Compound & Space group & Case & Theory & Result \\
\hline
Ti2Ir6B & #225 & substitutional scandium impurity at the titanium site, substitution level 1/8 & DFT-r2SCAN & unit-cell parameter a 7.911 Å; average distance from the dopant site to its 12 nearest neighbors 2.839 Å; relative change in volume per atom 0.506 % \\
spinel CdAl2O4 & #227 & - & DFT-HSE06 & unit-cell parameter a 8.383 Å; density 5.195 g/cm3; mean nearest-neighbour distance 1.965 Å; average distance between Cd and its 4 nearest neighbours 2.110 Å \\